Computed values

Within HSEsol, the FeN4 (110) surface [P-1, No. 2] (d_slab = 3.6 Å) is found to have a largest single-site spin moment (m_max) of 2.829 Bohr magnetons. the CrCs4Te4 (110) surface [I-42m, No. 121] (d_slab = 15.9 Å) was studied in HSE06, where its largest single-site spin moment (m_max) equals 3.085 Bohr magnetons.